Simulation summary

With WC, we obtain for SrCuSnO4 [I4mm] (remark: doubtful) a D(E) averaged from about 0.2 eV below to about 0.2 eV above EF of 0.118 states/eV per atom.
Calculations on ZrMoN2 [P-6m2] (-0.75% biaxial strain in the (0001) plane) with r2SCAN+rVV10 yield a D(E) averaged from about 0.2 eV below to about 0.2 eV above EF of 0.217 states/eV per atom.